Computed values

According to r²SCAN, intermetallic LaIrIn (Pnma) has an elastic shear modulus of 25.3 GPa, an elastic modulus of 70.1 GPa, a negative ratio of transverse to axial strain of 0.39, a ρ_calc of 10.7 g/cc, a hydrostatic bulk modulus of 102 GPa and a universal anisotropy index A^U of 0.94.
At the HSE level, Pt2NiSi (Fmmm) shows a calculated Eg (with SOC) of 0.00 eV.
At the r2SCAN+U+rVV10 level, magnesium vanadium bromide (MgVBr4) (P2/m) shows a vanadium 3d occupation number per atom of 3.7, an occupied V 3d band center relative to the valence band maximum of -0.73 eV, a bromine 4p occupation number per atom of 5.6 and an occupied Br 4p band center relative to the valence band maximum of -3.03 eV.
According to r²SCAN, C20H22N4O6 (P-1) has a r2SCAN-calculated gap in the absence of spin-orbit effects of 2.53 eV.
According to HSE, ErNiO3 (erbium nickelate) (P2_1/c) (remark: 4f levels left out) has a calculated smallest direct gap of 1.35 eV.
According to r²SCAN, barium indium germanide (Ba8InGe2) (C2/m) (remark: metallic, and in good metals electrons carry most of the heat) has a Pugh's ductility index (B/G) of 1.71, a longitudinal speed of sound of 2.52 km s⁻¹, a transverse sound velocity of 1.44 km s⁻¹, a Debye velocity of 1.60 km s⁻¹, a θD of 135 K and a minimum phonon thermal conductivity of 0.24 W/(m K).
According to r²SCAN, silver copper fluoride (AgCuF6) (R-3) has an effective mass of electrons in the (001) plane of 4.0 mₑ and a me* along c of 1.6 mₑ.
According to r²SCAN, 119Sn Mössbauer spectroscopy of intermetallic CoNi2Sn4 (R-3m) has a mean IS (vs. CaSnO3 or SnO2) of 1.91 mm/s.